With DFT (PBE), we obtain for Pt2GeSi (space group P21/m) a mean distance from Pt to its 10 nearest neighbours of 2.742 Å.